First-principles data

Task: estimate the DFT-r2SCAN result for a rhodium atom occupying a silicon lattice site (Rh_Si) in zinc blende Si0.5Ge0.5 (alloy with ordered site occupancy, spin-only moment 0 μ_B at charge state +1, 1 μ_B at charge state 0) (remark: the same atoms are lower as another defect; such values missed their lab check).
Answer: emission width at 0 K (hole capture at charge 0) 0.09 eV